Q: What does HSE06 on r2SCAN geometries give for an O atom (bonded to 3 Ga at 1.85 to 2.02 Å) in InGaZnO$_{4}$ (amorphous, low density, 5.53 g/cm³) (defect-free quenched configuration #8) (remark: such values missed their lab check; a learned potential made the glass)?
A: The ¹⁷O quadrupole coupling constant (C_Q) is 5.60 MHz.